1. amorphous In-Ga oxide (In:Ga = 1:5), O atom (neighbours Ga at 1.88 Å (which has 4 O), Ga at 1.93 Å (5 O), Ga at 1.95 Å (5 O); 2.73 Å from the defect) at an O vacancy holding two H (charge 0; as two H on metals; the missing O was bonded to 1 In and 2 Ga; nearest metals Ga at 1.6 Å, Ga at 2.1 Å, In at 2.4 Å, Ga at 3.2 Å and Ga at 3.6 Å): LAK on r²SCAN geometries (remark: such values missed their lab check; a learned potential made the glass) ¹⁷O quadrupole coupling constant (C_Q) 4.28 MHz, EFG asymmetry parameter η 0.12
2. perovskite BaTiO3:Nd,Al (4 Nd_Ba + 4 Al_Ti per 8 f.u.), Cc structure, single quasi-random supercell, no applied stress, pseudo-cubic axes a, b, c from shortest to longest: GGA-PBEsol (remark: the same calculation in r2SCAN+rVV10 missed its lab check) wavenumber of the soft transverse optical phonon polarised along a 84 cm⁻¹, soft-mode frequency ωs in the b direction 84 cm⁻¹, frequency of the soft mode polarized along c 84 cm⁻¹, soft-mode fraction of the ionic dielectric constant along a 0.10, ratio of the soft-mode dielectric strength to the ionic permittivity along b 0.10, fraction of the c-axis ionic permittivity due to the soft mode 0.12